| crystal | symmetry | theory | result |
|---|---|---|---|
| rhombohedral CdGaSbTe | R3m, No. 160 | r²SCAN+rVV10 | ratio of bulk modulus to shear modulus 2.12; longitudinal acoustic velocity 3.70 km/s; shear-wave speed c_s 1.99 km/s; average elastic wave velocity v_m 2.22 km/s; Debye temperature (Θ_D) 210 K; minimum lattice thermal conductivity κ_min 0.43 W/mK |
| tetragonal Zr2PtGa2 | P4/mbm, No. 127 | r2SCAN | distance between nearest gallium atoms 2.49 Å; closest Pt–Ga contact distance 2.53 Å; closest Zr–Ga contact distance 2.75 Å |
| monoclinic RbHgCl2F | P21/m, No. 11 | HSE06 | theoretical energy band gap 3.79 eV |
| cubic Cr4PtGa17 | F-43m, No. 216 | r2SCAN | size of the spin moment per chromium atom with spin-orbit interaction included 1.54 μ_B |
| cubic Ta3Sn | Pm-3n, No. 223 | r2SCAN | optical reflectivity R at 450 nm 51 %; optical reflectivity R at 550 nm 55 %; optical reflectivity R at 633 nm 57 %; optical reflectivity R at 650 nm 57 % |
| monoclinic K2Li2US4 | C2/m, No. 12 | r2SCAN | number of electrons in occupied 3p states per K atom 6.0; occupied K 3p band center relative to the valence band maximum -14.62 eV; number of electrons in occupied 6d states per U atom 2.4; number of electrons in occupied 5f states per U atom 2.9; occupied U 5f band center relative to the valence band maximum -1.13 eV; number of electrons in occupied 3p states per S atom 4.9 |
| glauberite Na2Ca(SO4)2 | - | r2SCAN | Ca quadrupolar coupling magnitude 2.17 MHz; highest-frequency Ca NQR line 0.453 MHz; principal EFG component V_zz at the S site 0.23 ×10²¹ V/m²; EFG asymmetry parameter η at the S site 0.84; S quadrupolar coupling magnitude 0.383 MHz; highest-frequency S NQR line 0.213 MHz |
| La2Au3Ge | Fmmm | r2SCAN | ΔE_f -0.91 eV per atom |
| tetragonal PbAu2Cl8 | I422, No. 97 | r²SCAN+rVV10 | electron DOS effective mass 2.3 m_0; N_c at 300 K 8.8e+19 per cm³; energy separation to the next conduction band 0.00 eV; hole effective mass m_p* 3.3 m_0; hole DOS effective mass 4.4 m_0; effective valence band density of states (300 K) 2.3e+20 per cm³ |
| tetragonal MgCo2Ge2 | I4/mmm, No. 139 | r2SCAN | Co quadrupolar coupling magnitude 14.8 MHz; highest-frequency Co NQR line 3.17 MHz; principal EFG component V_zz at the Ge site 2.95 ×10²¹ V/m²; EFG asymmetry parameter η at the Ge site 0.00; Ge quadrupolar coupling magnitude 14.0 MHz; highest-frequency Ge NQR line 2.33 MHz |
| triclinic C6H11NO2 | P-1, No. 2 | r²SCAN+rVV10 shifted to the HSE06 gap | refractive index at 589 nm in a direction 56° from the b axis 1.58; refractive index at 589 nm at 43° to the c axis 1.63; n(589 nm) at 44° from the a axis 1.68 |
| stoiberite (Cu5V2O10) | - | r2SCAN | effective valence band density of states (300 K) 1.3e+20 per cm³; splitting between the top valence band and the next same-spin band 0.00 eV; absolute VBM↑–VBM↓ separation 0.20 eV |
| orthorhombic Rb3Ca2Br3Cl4 | Immm, No. 71 | r²SCAN+rVV10 | number of electrons in occupied 4p states per Rb atom 6.0; occupied Rb 4p band center relative to the valence band maximum -9.12 eV; number of electrons in occupied 4p states per Br atom 5.8; occupied Br 4p band center relative to the valence band maximum -1.08 eV; number of electrons in occupied 3p states per Cl atom 5.8; occupied Cl 3p band center relative to the valence band maximum -1.20 eV |
| orthorhombic ScCu2Ga2 | Immm, No. 71 | r2SCAN | interband part of Im ε(ω) at a photon energy of 3 eV 13; interband part of Im ε(ω) at a photon energy of 5 eV 9.4 |
| Ti4BiN | Cmcm | r2SCAN | N quadrupolar coupling magnitude 0.806 MHz; highest-frequency N NQR line 0.615 MHz |
| K2PdBr2Cl2 | Cmmm | r²SCAN+rVV10 | number of electrons in occupied 3p states per K atom 6.0; occupied K 3p band center relative to the valence band maximum -12.30 eV; number of electrons in occupied 4d states per Pd atom 8.8; occupied Pd 4d band center relative to the valence band maximum -1.62 eV; number of electrons in occupied 4p states per Br atom 5.5; occupied Br 4p band center relative to the valence band maximum -1.86 eV |
| orthorhombic MgPdGa4 | Cmcm, No. 63 | r2SCAN | wavelength of the dip in reflectivity 690 nm; reflectivity at the dip wavelength 70 % |
| monoclinic Rb2Li2ZrO4 | C2/m, No. 12 | r2SCAN | electron DOS effective mass 1.5 m_0; N_c at 300 K 4.6e+19 per cm³; energy separation to the next conduction band 0.95 eV; hole effective mass m_p* 3.0 m_0; hole DOS effective mass 3.1 m_0; effective valence band density of states (300 K) 1.4e+20 per cm³ |
| orthorhombic La3Pt2Si3 | Cmcm, No. 63 | r2SCAN | plasma frequency 2.17 eV; square root of the mean-square Fermi velocity 3.43 ×10⁵ m/s; ρ_0 × λ 38.0 ×10⁻¹⁶ Ω m²; plasma frequency along the direction where it is lowest 1.41 eV; largest principal value of ω_p 2.79 eV; best-axis ρλ 24.9 ×10⁻¹⁶ Ω m² |
| orthorhombic Pd3CuAu2 | Cmmm, No. 65 | r2SCAN | unscreened plasma energy of the conduction electrons 6.08 eV; minimum unscreened ħω_p over polarizations 5.71 eV; plasmonic figure of merit −ε′/ε″ at 633 nm 0.56; percentage of solar radiation absorbed by an opaque slab 33 %; luminous transmittance of a 10 nm thick film 29 %; hyperbolic bandwidth 0.00 eV |
| BaAg2GeF8 | P2/m | r²SCAN shifted to the HSE06 gap | optical absorption edge at 1 μm⁻¹ (direct transitions only) 5.29 eV; theoretical absorption onset relative to the band gap 1.46 eV; optical absorption edge at 10 μm⁻¹ (direct transitions only) 7.30 eV; α at 589 nm (direct transitions only) 0.00 per μm; theoretical maximum power conversion efficiency of a 0.5 μm thick solar cell from direct absorption 0.0 % |
| tetragonal Cu2CoSnSe4 | I-4, No. 82 | r²SCAN shifted to the HSE06 gap | refractive index n (λ → ∞) 3.36; ε_∞ 11.3; index of refraction n for 589 nm light 3.60; birefringence Δn at long wavelengths 0.030; Δn(589 nm) 0.703; optical absorption edge at 1 μm⁻¹ (direct transitions only) 1.17 eV |
| monoclinic Na3RuBr7 | Cm, No. 8 | r²SCAN+rVV10 | hole eff. mass (a direction) 2.5 m_0; b-axis hole mass m_h,b 4.4 m_0 |
| orthorhombic YTh2P3 | Immm, No. 71 | r2SCAN | lightness (L*) 57; a* coordinate in CIELAB color space -3; CIELAB b* (+ yellow, − blue) -9; C* 9 |